Compound, Case, Method, ¹⁴N HFC principal value Aii (lowest in magnitude) [MHz], Principal component of A(¹⁴N) with the second-largest magnitude [MHz], A(¹⁴N) principal value (largest in magnitude) [MHz], Part of the ¹⁴N hyperfine constant a_iso due to core-electron spin polarization [MHz]
wurtzite AlN, "(Li_Al–Hf_Al) defect complex, charge +1, spin 1, about Cs symmetry, nucleus: N with 3 Al at 1.89 to 1.91 Å and 1 Li at 2.14 Å, with the most spin, mean of 2 alike", HSE06 hybrid DFT, -7.86, -8.08, 45.4, -17.6